Computed values

Crystal	Space group	Theory	Highest phonon energy [meV]
Ti6Ni7Ga16	Fm-3m	r²SCAN	39